{"formula": "Ca/Hf co-substituted wurtzite Al0.67Sc0.33N with cation-site fractions of 2.08% Ca and 2.08% Hf", "case": "zero stress, single Al30Sc16HfCaN48 SQS, homogeneous polarization switching via the nonpolar h-BN-like phase", "xc": "LDA", "remark": "the same calculation in r2SCAN+rVV10 missed its lab check; real films switch at far lower fields", "intrinsic coercive field from the maximum slope of the switching path, forward [MV/cm]": 7.3, "backward intrinsic coercive field (maximum-slope estimate from the switching path) [MV/cm]": 6.8}
{"formula": "bare (100) face of TiN", "case": "reaction Mo(PhEt)2 → Mo(PhEt)* + PhEt* (Mo(PhEt)2 = bis(ethylbenzene)molybdenum) at a full inhibitor layer of pyridine (bound by pyridine → C5H4N* + ½ H2; 4.5 per nm²), 1.78 nm² supercell", "xc": "rev-vdW-DF2//r2SCAN+rVV10", "remark": "not checked against measurements; a structure isn't fully relaxed; from a constrained structure, not a true saddle", "ΔE‡ relative to the separated reactants [eV]": 8.08, "transition-state energy difference between the inhibited and uninhibited surfaces (inhibited − uninhibited, each at its best site) [eV]": 7.88}
{"formula": "monoclinic ZrO2", "case": "Si_Zr, net magnetization 1 μB (q = +1), 0 μB (q = 0), metastable geometry for q = +1", "xc": "HSE06", "remark": "from an extrapolated curve; such values missed their lab check", "Franck–Condon relaxation energy in charge state +1 after a vertical transition from charge state 0 [eV]": 1.18, "S_HR in charge state +1, from the geometry of charge state 0": 29}
{"formula": "W-site-doped 2H-WSe2 (P63/mmc) with an atomic ratio Re/(W + Re) of 4.17% (6.7×10²⁰ cm⁻³)", "case": "bulk layered crystal, periodic array of neutral dopants, at the undoped r2SCAN+rVV10 lattice, site symmetry mm2, no spin-orbit coupling", "xc": "TASK on r2SCAN+rVV10 geometries", "remark": "not checked against measurements; another form is close in energy, and other methods may prefer it", "energy of the conduction valley at 0.25 of the way from K to H relative to the band edge (undoped host) [eV]": 0.096, "depth of the valence valley at K below the valence band edge (undoped host) [eV]": 0.222, "change on doping in the depth of the valence valley at K below the valence band edge [eV]": -0.015}
{"formula": "AlN", "sg": "P63mc", "case": "ordered alloy with Ga on 1 of 4 Al sites, wurtzite structure, neutral Al3GaN4 cell of symmetry P3m1, Ga fills whole (0001) planes, in shear on (10-10) along [-12-10], other stresses relaxed", "xc": "r2SCAN", "Al-N bond length (most elongated bond of this type) under a shear strain of 0% [Å]": 1.896, "Al-N bond length (most elongated bond of this type) under a shear strain of 1.4% [Å]": 1.899, "Al-N bond length (most elongated bond of this type) under a shear strain of 3.5% [Å]": 1.904, "Al-N bond length (most elongated bond of this type) under a shear strain of 7% [Å]": 1.912, "Al-N bond length (most elongated bond of this type) under a shear strain of 10.5% [Å]": 1.920, "Al-N bond length (most elongated bond of this type) under a shear strain of 14% [Å]": 1.928}
{"formula": "amorphous In-Ga-Zn oxide (In:Ga:Zn = 2:1:1)", "case": "metal atom (of those within 4 Å) whose 1s level changes most at interstitial H (charge +1)", "xc": "r2SCAN", "remark": "such values missed their lab check; a learned potential made the glass; some sites aren't minima in HSE06; some sites include a lasting rearrangement of the glass", "mean abs(C_Q) of ⁶⁷Zn for 6 sites with Zn as that atom [MHz]": 31.8, "⁶⁷Zn C_Q magnitude (min of 6 Zn sites) [MHz]": 9.0, "highest absolute value of C_Q(⁶⁷Zn) across 6 Zn-occupied sites [MHz]": 51.3, "1σ variation over 6 Zn sites in the unsigned ⁶⁷Zn NMR quadrupolar coupling C_Q [MHz]": 18.7}
{"formula": "hydroxylated alpha-phase Al2O3 (0001) with 15.3 × 10¹⁴ bridging OH groups per cm²", "case": "Zr atom (bonded to 4 Br, and to 3 O of the surface) of intact adsorbed ZrBr4, surface coverage 0.73 nm⁻²", "xc": "PBEsol ΔSCF on r2SCAN+rVV10 geometries", "remark": "its lab check passed, but had no case like this; its calibration, in a metal, may not carry over; less sure for a transition metal in a compound", "E_B(Zr 3d5/2) (adsorbate-free surface E_vac = 0, calibrated to one experimental line) [eV]": 185.93}
{"formula": "Si(111) with singly terminated top-layer atoms (0.9 per nm² carrying Cl instead of H, any others keeping H)", "case": "recoil ejection of SiCl from the surface, 9.622 eV center-of-mass recoil of SiCl along the outward normal, with its Si atom 2.09 Å below the highest atom and 3 Si-Si bonds to the substrate, cell area 1.15 nm², T = 0 K, one trajectory", "xc": "r2SCAN molecular dynamics", "out-of-plane translational kinetic energy of the SiCl group at time 9.68 fs [eV]": 8.70, "out-of-plane translational kinetic energy of the SiCl group at time 20.16 fs [eV]": 6.52, "out-of-plane translational kinetic energy of the SiCl group at time 33.89 fs [eV]": 4.01, "out-of-plane translational kinetic energy of the SiCl group at time 49.26 fs [eV]": 2.63, "out-of-plane translational kinetic energy of the SiCl group at time 69.06 fs [eV]": 1.63, "out-of-plane translational kinetic energy of the SiCl group at time 93.26 fs [eV]": 0.90}
{"formula": "InGaZnO4 (R3m) with Sn on 4% of the In sites (4.9×10²⁰ cm⁻³)", "case": "crystal with Ga and Zn in separate layers, periodic array of neutral dopants, at the undoped r2SCAN lattice, no spin-orbit coupling", "xc": "r2SCAN", "remark": "the same calculation in HSE06 missed its lab check", "calculated change in the gap between the host-like VBM and CBM on doping [eV]": -0.054}
{"formula": "the first transition state in the aqueous cleavage of the Ge-H bond of GeH(SiH3)F-H (a cluster model of SiGe) by HF", "case": "3 further explicit waters, etchant at 1 mol/L, associative path; at this point: Ge-F forms and 2 H transfers", "xc": "B3LYP-D4/C-PCM", "Ge–H distance to the leaving group [Å]": 1.535, "abs(ν_imag) [cm-1]": 476, "length of the forming Ge–F bond [Å]": 2.240, "forming bond–leaving group bond angle [degrees]": 84}
{"formula": "amorphous indium gallium zinc oxide with an atomic ratio of In:Ga:Zn = 4:1:1", "case": "O atom (bonded to 1 In, 1 Ga and 1 Zn; to 2 In, 1 Ga and 1 Zn without the defect; 3.15 Å from the defect) at an O vacancy (charge 0; the missing O was bonded to 2 In, 1 Ga and 1 Zn; nearest metals Ga at 1.3 Å, In at 2.0 Å, In at 2.4 Å, Zn at 2.5 Å and In at 3.5 Å)", "xc": "r2SCAN", "remark": "not checked against measurements; a learned potential made the glass; with the core hole its sign may differ", "O 1s binding energy shift in the initial-state approximation, relative to the O mean in the pristine film [eV]": -0.41, "initial-state O 1s core-level binding energy shift relative to the same atom in the defect-free structure [eV]": -0.13}
{"formula": "O2 on trimethylsilylated α-cristobalite SiO2(101) (2.4 OSiMe3 and 2.4 OH per nm²)", "case": "undissociated, 0.61 molecules/nm²", "xc": "rev-vdW-DF2//r2SCAN+rVV10", "remark": "not checked against measurements; one of several forms of this termination; at best metastable, as a reacted form is lower in r2SCAN+rVV10", "adsorption energy (negative if bound) [eV]": -0.17}
{"formula": "amorphous indium gallium zinc oxide with an atomic ratio of In:Ga:Zn = 1:2:1", "case": "O atom (bonded to 1 In, 1 Ga and 2 Zn; 3.50 Å from the defect) at an O vacancy (charge +2; the missing O was bonded to 2 Ga and 1 Zn; nearest metals Zn at 2.2 Å, Ga at 2.3 Å, Ga at 2.6 Å, Zn at 3.3 Å and Zn at 3.5 Å)", "xc": "LAK on r2SCAN geometries", "remark": "such values missed their lab check; a learned potential made the glass; the sign means little, as η is near 1", "¹⁷O quadrupolar coupling constant C_Q [MHz]": -1.87}
{"formula": "amorphous In-Zn-O with In:Zn = 1:3", "case": "O atom (bonded to 1 In and 2 Zn; to 1 In and 3 Zn without the defect; 3.18 Å from the defect) at an O vacancy (charge +2; the missing O was bonded to 1 In and 3 Zn; nearest metals Zn at 1.9 Å, In at 2.6 Å, Zn at 2.7 Å, Zn at 2.7 Å and Zn at 3.1 Å)", "xc": "HSE06 on r2SCAN geometries", "remark": "such values missed their lab check; a learned potential made the glass", "¹⁷O quadrupolar coupling constant C_Q [MHz]": -5.06}
{"formula": "IrO2", "sg": "P42/mnm, tetragonal", "case": "W diffusing by the vacancy mechanism, substitutional on the Ir site, paired with an Ir vacancy, chemical potentials limited by the elemental phases or spontaneous vacancy formation, competing compounds neglected", "xc": "PBEsol on r2SCAN geometries", "remark": "the same calculation in r2SCAN missed its lab check; a lower path may be missing; diffusion in real samples may be far faster", "E_a for diffusion, equilibrium c_v, Ir-rich [eV]": 6.51, "E_a for diffusion, equilibrium c_v, O-rich [eV]": 3.86}
{"formula": "gas-phase dissociation ZnEt(NHtBu)⁺ → ZnEt⁺ + NHtBu", "xc": "ωB97M-V//ωB97X-D3(BJ)", "remark": "not checked against measurements", "E_diss at 0 K [eV]": 2.71}
{"formula": "cubic rocksalt (B1) AlN with 16.7% ytterbium substitution on the cation sublattice", "case": "fully relaxed, single Al40Yb8N48 SQS", "xc": "r2SCAN+rVV10", "remark": "this method missed its lab check", "relative energy with respect to the wurtzite phase [meV per formula unit]": 327.0}
{"formula": "isolated neutral Al–Te atom pair", "case": "lowest-energy state found, classical scattering from the repulsive branch, Al incident on Te at rest, as a function of laboratory energy", "xc": "scalar-relativistic r2SCAN", "remark": "not checked against measurements", "S_n(E = 121 eV) [eV Å²]": 140, "S_n(E = 363 eV) [eV Å²]": 248, "S_n(E = 1211 eV) [eV Å²]": 424, "S_n(E = 3634 eV) [eV Å²]": 599}
{"formula": "InGaZnO4", "sg": "P2/m, monoclinic", "case": "Ag_i, cation-ordered structure, lowest-energy configuration along the migration path", "xc": "PBEsol", "remark": "a rival form or path lies close; not checked against measurements", "relaxation volume for q = +1, E_F at the VBM [Å^3]": 22.1, "relaxation volume at charge +1, Fermi level at the bottom of the conduction band [Å^3]": 25.5}
{"formula": "AsF2Cl⁻(g) → AsFCl(g) + F⁻(g)", "xc": "ωB97M-V//ωB97X-D3(BJ)", "remark": "not checked against measurements", "E_diss at 0 K [eV]": 2.64}
{"formula": "CH3C(C)O adsorbed at the Si-terminated (011) face of MnP-structured RhSi, with axes b < a < c", "xc": "rev-vdW-DF2", "net atoms-in-molecules (AIM) charge of the adsorbate [e]": -1.64, "change in work function due to adsorption of one adsorbate per 1.58 nm² [eV]": -0.26, "largest harmonic frequency of the adsorbed species [cm-1]": 3057}
{"formula": "GaN(000-1)-(2×2)-Ga_ad, clean surface", "case": "reaction CH4(g) → CH3* + H* (dissociative adsorption; CH3 goes to the Ga adatom and H to the N rest atom) at an adatom and the nearest rest atom (bare Ga and bare N), 1.05 nm² surface cell", "xc": "r2SCAN+rVV10", "remark": "this method missed its lab check on barriers", "ΔE‡ (from the adsorbed state) [eV]": 0.99, "ΔE_TS with reactants at infinite separation as reference [eV]": 0.79, "reverse reaction barrier [eV]": 3.34, "overall energy barrier (largest rise from any state to a later one) [eV]": 0.99}
{"formula": "the reaction CH2C(CH2)CH2O* → CH2C(CH2)CHO* + H* on Ru(10-11)", "xc": "harmonic transition-state theory on RPBE//rev-vdW-DF2", "remark": "the saddle is mainly another motion than the bond's breaking", "log10 k_fwd (s⁻¹) at 200 °C": 9.5, "log10 k_fwd (s⁻¹) at 300 °C": 10.1, "log10 k_fwd (s⁻¹) at 400 °C": 10.5, "lg(k_rev/s⁻¹) at 300 °C, site-normalised, unit coverages": 4.7}
{"formula": "reaction 2 MoOCl4(g) + 7/4 Si2H6(g) → MoSi2(s) + MoO2Cl2(g) + 3/2 SiCl4(g) + 21/4 H2(g)", "xc": "ωB97M(2) with measured sublimation enthalpies and rev-vdW-DF2's formation energy of the solid", "remark": "the same calculation in ωB97M-V missed its lab check", "enthalpy of reaction at 298 K [eV]": -7.46}